Calculated properties

When rhombohedral BaGa2P2O7 in R32, No. 155 is calculated with GGA-PBEsol (remark: doubtful: the cell's symmetry or starting geometry may have kept it from a lower structure), the average volume per atom is 16.8 Å3/atom.